Simulation summary

crystal	symmetry	system	method	remark	result	expt.
magnesium aluminate spinel	-	-0.8% isotropic strain within the (111) plane	r2SCAN	-	lowest optical phonon at the zone centre (negative if imaginary) 267.9 cm⁻¹; mean lattice thermal conductivity at 300 K 40.14 W/(m K); lattice thermal conductivity across the c axis at 300 K 39.91 W/(m K); lattice thermal conductivity along the c axis at 300 K 40.60 W/(m K); mean lattice thermal conductivity at 300 K with a single isotope of each element 40.67 W/(m K)	unstrained MgAl2O4 (Fd-3m): thermal conductivity = 15 W/(m K) (ceramic); unstrained MgAl2O4 (spinel, Fd-3m): thermal conductivity = 15.1 W/(m K) (ceramic)
2H-niobium diselenide	-	+4.5% isotropic strain within the (0001) plane	rVV10	-	lowest optical phonon at the zone centre (negative if imaginary) 14.93 cm⁻¹	-
BaIrSnO6	P312, No. 149	keeping the BaIrGeO6 lattice	MACE-MPA-0 (machine-learned potential)	-	lowest optical phonon at the zone centre (negative if imaginary) 76.16 cm⁻¹	-
CuAu-ordered GaAlN2	P-4m2	-	PBEsol	-	lowest optical phonon at the zone centre (negative if imaginary) 251.5 cm⁻¹; lattice thermal conductivity across the c axis at 300 K 145.7 W/(m K); mean lattice thermal conductivity at 300 K with a single isotope of each element 141.6 W/(m K)	-
Ta5Mo	P-3m1, No. 164	-	SevenNet-0 (machine-learned potential)	-	lowest optical phonon at the zone centre (negative if imaginary) 69.09 cm⁻¹	-
MoCu3	Pmmn	on the lattice of MoNi3	SevenNet-0 (machine-learned potential)	-	lowest optical phonon at the zone centre (negative if imaginary) 86.83 cm⁻¹	-
SrMn2Sb2	P-3m1	-2% biaxial strain in the (0001) plane	HSE06	not the ground state; doubtful: it relaxed to a cell whose proportions differ from the given one's by over 8%	lowest optical phonon at the zone centre (negative if imaginary) 66.46 cm⁻¹	-
La2AsSb	P4/mmm, No. 123	-	PET-OMat-S (machine-learned potential)	-	lowest optical phonon at the zone centre (negative if imaginary) 61.26 cm⁻¹	-